[r²SCAN+rVV10] ZnMgSe2 (space group No. 115), Mn_Mg, ordered alloy: manganese Bader net charge at a total defect charge of +1 = 1.17 e, manganese Bader net charge at a total defect charge of 0 = 1.13 e